DFT results

DFT-LDA gives AuAl$_{8}$ (space group I4/mmm, no. 139) a density of states within about 0.2 eV of the Fermi energy of 0.333 states/eV per atom. rev-vdW-DF2 gives HfTiVTe$_{6}$ (space group P3m1, no. 156) (-1.6% biaxial strain in the (0001) plane) a density of states within about 0.2 eV of the Fermi energy of 0.574 states/eV per atom, a degree of spin polarisation around E$_{F}$ of 31.80 %, a largest on-site spin moment of 1.254 Bohr magnetons, a strain energy per atom of 3.906 meV per atom and a mean biaxial stress (tension positive) of -1.496 GPa. rVV10 predicts that HfW$_{2}$Se$_{4}$Te$_{2}$ (space group P3m1, no. 156) has a density of states within about 0.2 eV of the Fermi energy of 0.388 states/eV per atom. HISS gives yttrium hypocarbide (Y$_{2}$C) (space group R$\bar{3}$m, no. 166) a density of states within about 0.2 eV of the Fermi energy of 0.371 states/eV per atom, a ⟨v$_{F}$⟩ of 1.960 10⁵ m/s, a shear modulus (VRH average) of 43.54 GPa, a Hill Young's modulus E$_{H}$ of 109.0 GPa, a c$_{11}$ of 180.7 GPa and a c$_{12}$ of 44.41 GPa. DFT (PBEsol) gives Ti$_{3}$Al$_{2}$Cu (space group P$\bar{3}$m1, no. 164) a density of states within about 0.2 eV of the Fermi energy of 0.867 states/eV per atom. r²SCAN-L predicts that SnTiS$_{3}$Te (space group P3m1, no. 156) has a density of states within about 0.2 eV of the Fermi energy of 0.561 states/eV per atom. DFT (PBEsol) predicts that L12 TiPt$_{3}$ (space group Pm$\bar{3}$m, no. 221) (-1% uniaxial strain along [110]) (remark: doubtful) has a density of states within about 0.2 eV of the Fermi energy of 0.445 states/eV per atom and a ⟨v$_{F}$⟩ of 2.455 10⁵ m/s. BEEF-vdW predicts that Ti$_{2}$Cu$_{3}$Ni (space group Cmmm, no. 65) (on the lattice of Ti2Cu3Al) has a density of states within about 0.2 eV of the Fermi energy of 0.947 states/eV per atom, a degree of spin polarisation around E$_{F}$ of 19.82 % and a largest on-site spin moment of 0.667 Bohr magnetons.